Calculated properties

* GaV in P21/m: DFT-PBEsol electronic DOS in a window of about ±0.4 eV centered on the Fermi energy 0.627 states/eV per atom
* Cd5ZnNi4Pd2 in I4/mmm, external pressure of 6 GPa: DFT-PBEsol electronic DOS in a window of about ±0.4 eV centered on the Fermi energy 0.393 states/eV per atom